Q: What does WC give for a Lu atom occupying a La lattice site (Lu_La) (6-fold site) in La3AgO6 [P2/m, #10] (substituted fraction x = 1/12)?
A: The computed widest gap in the density of states around EF is 1.928 eV and the computed highest occupied to lowest unoccupied eigenvalue gap is 1.000 eV.